MgCd$_{5}$S$_{6}$ [R3], Sb substituting for S (Sb$_{S}$) (site 4 of 4), x_Sb = 4.17% / SOGGA / total spin magnetic moment of the cell: 0.996 μ_B / maximum local spin moment: 0.205 μ_B
Sr2Zn2Sb2O [P63/mmc], neutral Sr interstitial, 42-atom cell / r2SCAN+D3(BJ)-ATM (remark: doubtful) / total spin magnetic moment of the cell: 0.444 μ_B / maximum local spin moment: 0.011 μ_B
RbTaSBr4 [C2], neutral Br-on-S antisite, 28-atom cell / r2SCAN+D3(BJ) / total spin magnetic moment of the cell: 1 μ_B / maximum local spin moment: 0.447 μ_B
rhombohedral Sb$_{2}$Te$_{3}$, Ni substituting for Sb (Ni$_{Sb}$), substitution level 1/14 / r2SCAN0 (remark: doubtful: the k-mesh, or the interpolation on it, may be too coarse) / total spin magnetic moment of the cell: 3 μ_B
SrSiO3 [Pm-3m], Zr substituting for Sr, 1 in 8 / GGA-PBEsol (remark: doubtful: the moment doesn't fit the electron count, so bands are partly filled on this k-mesh) / total spin magnetic moment of the cell: 1.48 μ_B / maximum local spin moment: 0.908 μ_B
Sr$_{4}$BiBr$_{5}$ [C2/m], neutral Br monovacancy (V$_{Br}$) (site 3 of 3), periodic cell with 30 atoms / GGA-PBEsol / total spin magnetic moment of the cell: 1 μ_B / maximum local spin moment: 0.055 μ_B
MgCd4Te5 [R3m], Sb substituting for Te (site 4 of 5), 1 in 20 / HSE06 hybrid DFT (remark: doubtful: a missing or small moment may come from starting with too little spin, or none) / total spin magnetic moment of the cell: 0.000 μ_B / maximum local spin moment: 0.000 μ_B
Ag$_{2}$FeSiS$_{4}$ [Pc], neutral S monovacancy (V$_{S}$) (site 3 of 4), periodic cell with 32 atoms / HSE06 hybrid DFT / total spin magnetic moment of the cell: 16 μ_B / maximum local spin moment: 3.483 μ_B
In$_{2}$Ga$_{3}$PSb$_{4}$ [Cm], neutral Sb monovacancy (V$_{Sb}$) (next to 3 Ga and 1 In), periodic cell with 30 atoms / r2SCANh (remark: doubtful) / total spin magnetic moment of the cell: 1 μ_B
IrCoGa$_{2}$ [Fm-3m], Fe substituting for Ir (Fe$_{Ir}$), substitution level 1/8 / r2SCAN meta-GGA (remark: doubtful) / total spin magnetic moment of the cell: 5.697 μ_B
Zn$_{2}$VO$_{4}$ [Imma], Au substituting for Zn (Au$_{Zn}$) (4-fold site), substitution level 1/8 / optB88-vdW+U / total spin magnetic moment of the cell: 3.001 μ_B / maximum local spin moment: 0.908 μ_B
NiAs-type BaO, W substituting for Ba (W$_{Ba}$), substitution level 1/18 / TASK (remark: doubtful: the moment doesn't fit the electron count, so bands are partly filled on this k-mesh) / total spin magnetic moment of the cell: 3.249 μ_B / maximum local spin moment: 1.871 μ_B
ScBi$_{2}$S$_{4}$Br [C2/m], neutral Bi monovacancy (V$_{Bi}$), periodic cell with 48 atoms / OFR2 / total spin magnetic moment of the cell: 1.006 μ_B
InAl3P3As [C2], neutral Al vacancy (next to 1 As and 3 P), 48-atom cell / r2SCAN meta-GGA / total spin magnetic moment of the cell: 1 μ_B / maximum local spin moment: 0.191 μ_B
Cs$_{2}$PbCl$_{6}$ [P-3], neutral Cs monovacancy (V$_{Cs}$), periodic cell with 27 atoms / GGA-PBEsol / total spin magnetic moment of the cell: 0.993 μ_B / maximum local spin moment: 0.064 μ_B
Cu$_{3}$Nb$_{2}$O$_{8}$ [P-1], Cl substituting for O (Cl$_{O}$) (site 3 of 4), x_Cl = 12.5% / TASK (remark: not the ground state) / total spin magnetic moment of the cell: 2 μ_B / maximum local spin moment: 0.572 μ_B
stibnite Sb$_{2}$S$_{3}$, Mo substituting for Sb (Mo$_{Sb}$) (5-fold site), substitution level 1/16 / LDA+U / total spin magnetic moment of the cell: 3 μ_B / maximum local spin moment: 2.057 μ_B
Rb2SnTe5 [Fmmm], As substituting for Te (6-fold site), 1 in 20 / r2SCAN+D3(BJ)-ATM / total spin magnetic moment of the cell: 1 μ_B / maximum local spin moment: 0.335 μ_B
ferroelectric LiNbO$_{3}$, Ge substituting for Nb (Ge$_{Nb}$), substitution level 1/8 / BLYP / total spin magnetic moment of the cell: 0.999 μ_B / maximum local spin moment: 0.206 μ_B
GeBi$_{2}$Te$_{4}$ [R-3m], Mo substituting for Bi (Mo$_{Bi}$), substitution level 1/8 / r2SCAN+rVV10 / total spin magnetic moment of the cell: 3 μ_B / maximum local spin moment: 2.438 μ_B
K$_{5}$H$_{4}$F [Immm], O substituting for F (O$_{F}$), substitution level 1/5 / r2SCAN meta-GGA / total spin magnetic moment of the cell: 1 μ_B / maximum local spin moment: 0.928 μ_B
InGa$_{6}$AlN$_{8}$ [P3m1], neutral N monovacancy (V$_{N}$) (site 7 of 8), periodic cell with 48 atoms / r2SCAN+D4 (remark: doubtful: the moment doesn't fit the electron count, so bands are partly filled on this k-mesh) / total spin magnetic moment of the cell: 0.520 μ_B / maximum local spin moment: 0.031 μ_B
half-Heusler TiPtGe, vanadium substituting for Ti, substitution level 1/8 / PBEsol+SOC / total spin magnetic moment of the cell: 1 μ_B / maximum local spin moment: 1.125 μ_B / magnitude of the largest atomic orbital magnetic moment: 0.006 μ_B
ScAlTiO5 [Cmc21], N substituting for O (site 4 of 5), 1 in 30 / GGA-PBEsol / total spin magnetic moment of the cell: 1 μ_B / maximum local spin moment: 0.542 μ_B